We ran N12 on the (100) face of Y$_5$AuSe$_4$ in I4/m, No. 87 (film 18.1 angstroms in thickness) and found that its density of states within about 0.2 eV of the Fermi level is 0.508 states/eV per atom. We ran HSE12 on the (001) face of CaIn$_3$Bi$_2$ in C2/c, No. 15 (film 17.9 angstroms in thickness) and found that its calculated band gap is 0.00 eV. We ran r²SCAN on the (001) surface of Mn2Zn5 in C2/c (10.2 Å film) (remark: not the ground state) and found that its surface energy is 1.40 J/m². When Cu$_8$In in I4/mmm, No. 139 is calculated with r²SCAN+rVV10+SOC, the density of states within about 0.4 eV of the Fermi level is 0.298 states/eV per atom.